First-principles data

With ωB97M-V//r2SCAN+rVV10, we obtain for CF2 adsorbed on amorphous SiO2 with 2.1 OSiMe3 and 2.1 OH per nm² (coverage 0.69 per nm², intact) (remark: not checked against measurements; one small patch, and a learned potential made the glass; the surface is metastable, as it has a lower form; at best metastable, as a reacted form is lower in r2SCAN+rVV10) an energy of adsorption, negative when adsorption is favorable of -0.30 eV.